First-principles data

compound  space group  method  remark  top optical phonon [cm⁻¹]
HfPd₂O₆  P3̄1m, trigonal  DFT (PBEsol)  without LO-TO splitting  723